Ba1 F1 K2 Sb1 (P4/mmm, #123) by r2SCAN+rVV10 -> effective mass of holes in the a–b plane 0.23 m₀, hole effective mass along c 3.0 m₀
Ge1 Se3 Sr2 (C2/c, #15) by r2SCAN+rVV10 -> hole band mass in a direction inclined at 7° to [001] 1.3 m₀, hole effective mass along b 1.6 m₀, effective mass of holes at 7° to the bc-plane normal 2.5 m₀